With GGA-PBEsol, we obtain for the band of the rock of BH3 bonded to Si (2 modes per cell) at the reacting site after the step B2H6(g) → BH3* + BH3(g) (at an adatom and the nearest rest atom (bare Si and bare Si)) on clean Si(111)-2×2 with adatoms (A$_{cell}$ = 1.5 nm²) (remark: not checked against measurements; the product may have lower forms; rough, from few k-points) an in-plane IR intensity per cell (x + y) of 370 km/mol.

Calculations on the band of the O-H stretch of weakly hydrogen-bonded OH bonded to Si (one mode per cell) at the reacting site before the step O-H* + SiH2I2 → O-SiH2I* + HI on α-cristobalite SiO$_{2}$(101) surface with 4.9 single silanol groups per nm² (A$_{cell}$ = 1.6 nm²) with GGA-PBEsol (remark: not checked against measurements) yield an infrared intensity I$_{⊥}$ (per cell, field perpendicular to the surface plane) of 15 km/mol.